{"compound": "ZrPdIn2", "space_group": "P4/mmm", "system": "(110) surface, 6.8 Å film", "method": "MVS", "work function [eV]": 4.17}
{"compound": "MgRh2", "space_group": "#194", "system": "(10-10) surface, 8.8-Å-thick slab", "method": "r2SCAN", "work function [eV]": 4.14}
{"compound": "VGaO3", "space_group": "Cmcm", "system": "(110) surface, 9.0 Å film", "method": "PBEsol", "remark": "not the ground state", "surface energy [J/m2]": 1.03}
{"compound": "LaOBr", "space_group": "P4/nmm", "system": "(100) surface, 12.3 Å film", "method": "PBEsol", "ionization energy [eV]": 5.57}
{"compound": "AlB2-type HfB2", "space_group": "P6/mmm", "method": "v2-sregTM", "density of states within about 0.4 eV of the Fermi level [states/eV per atom]": 0.099}
{"compound": "CuIr2Zn", "space_group": "#99", "method": "PET-OMAD-S (machine-learned potential)", "bulk modulus [GPa]": 206}
{"compound": "LiCaCl3", "space_group": "R3c", "method": "DSH", "theoretical widest gap near the Fermi level [eV]": 9.161, "theoretical gap between filled and empty levels [eV]": 9.161}
{"compound": "Y3PdAl5", "space_group": "P-62m", "system": "(10-10) surface, 6.0 Å film", "method": "r²SCAN+SOC", "density of states within about 0.2 eV of the Fermi level [states/eV per atom]": 0.976}
{"compound": "IrNi7", "space_group": "Fm-3m", "system": "Ag substituting for Ni (next to 2 Ir and 10 Ni), 1 in 28", "method": "PBEsol", "lattice constant a [Å]": 7.093, "mean distance from the doped site to its 12 nearest neighbours [Å]": 2.572, "change in volume per atom [%]": 1.805}
{"compound": "La6NbO12", "space_group": "#148", "method": "r²SCAN+D3(BJ)-ATM", "volume [Å³/atom]": 16.0}
{"compound": "Cu2PdSc2", "system": "(110)-oriented film, ≈12-Å-thick layer with the outermost Cu substituted by Ag, indices in the ordered crystal's lattice basis", "method": "HSE06", "density of states within about 0.2 eV of the Fermi level [states/eV per atom]": 0.449}
{"compound": "In4SSb4Se3", "space_group": "#8", "method": "r²SCAN+D3(BJ)", "volume [Å³/atom]": 32.7}
{"compound": "La2CoPdC", "space_group": "P4/mmm", "system": "Zn substituting for Pd, 1 in 6", "method": "LDA", "remark": "doubtful: it includes the strain energy of another functional's geometry", "substitution energy [eV]": 0.81}
{"compound": "Mo4Cr", "space_group": "I4/m", "system": "(110) surface, 9.7 Å film", "method": "HISS", "remark": "doubtful: it includes the strain energy of another functional's geometry", "surface energy [J/m2]": 3.87}
{"compound": "BiNiSe", "system": "(001)-oriented film, ≈9 Å thick, Bi → In substitution at the outermost Bi sites", "method": "HSE06", "theoretical band gap [eV]": 0.00}
{"compound": "Mo2CoNi2Si4", "space_group": "Imm2", "method": "r2SCAN", "elastic Debye temperature [K]": 469.0}